DFT results

r2SCAN+rVV10 predicts that Ba3GdTiS6 in R-3c has a nearest-neighbour bond length d(Ti–S) of 2.52 Å, a nearest-neighbour bond length d(Gd–S) of 2.76 Å and a nearest-neighbour bond length d(Ba–S) of 3.15 Å. DFT-r2SCAN gives Ti2NiCu in P4/mmm, #123 a total magnetic moment per atom of 0.00 μ_B/atom. r2SCAN+rVV10 gives C15H10ClNOS2 in P-1, #2 an electron mass 7° off the a-axis of 5.6 m0, an electron effective mass in a direction tilted 13 degrees from the perpendicular to the ab plane of 19 m0 and a conduction-band effective mass 12° off the ac-plane normal of 22 m0. r2SCAN+U predicts that Cs3Ca2PuO6 in C2/m, #12 has a total magnetic moment per atom of 0.00 μ_B/atom. DFT-r2SCAN gives YZrIrO6 in P-31c, #163 an energy separation to the next valence band of the same spin of 0.29 eV. DFT-r2SCAN predicts that Bi6TcO12 in P-1, #2 has a calculated direct band gap of 0.58 eV and a bandgap calculated with spin–orbit coupling (SOC) of 0.51 eV. r2SCAN+rVV10 predicts that Na3BaSr2Sb3 in Amm2, #38 has a hull distance of 1 meV per atom, an atomisation energy per atom of 3.03 eV/atom, a mass density of 4.23 g cm⁻³ and a formation energy per atom including spin-orbit coupling of -1.041 eV/atom. r2SCAN+rVV10 predicts that La6SiSb2Te3 in C2/m, #12 has a g(EF) of 0.39 per eV per atom. r2SCAN+rVV10 gives Cs6SBr4 in R-3c, #167 a nearest-neighbour bond length d(Cs–S) of 3.22 Å and a nearest-neighbour bond length d(Cs–Br) of 3.62 Å. r2SCAN+U gives GaCrSnO6 in P42nm, #102 a modulus of the chromium nuclear quadrupole coupling e²Qq/h of 26.9 MHz, a highest zero-field quadrupole resonance frequency of the Cr nuclei of 13.5 MHz, a Vzz(Sn) of 6.18 ×10²¹ V/m² and an electric field gradient asymmetry η at the tin nucleus of 0.33. r2SCAN+rVV10 gives Rb2AgBi in Cmcm, #63 a Vzz(Bi) of -23.4 ×10²¹ V/m², an electric field gradient asymmetry η at the bismuth nucleus of 0.89, a modulus of the bismuth nuclear quadrupole coupling e²Qq/h of 239 MHz and a highest zero-field quadrupole resonance frequency of the Bi nuclei of 37.2 MHz. DFT-r2SCAN predicts that Yb5Pt3 in P63/mcm has a volume of 23.6 A^3/atom.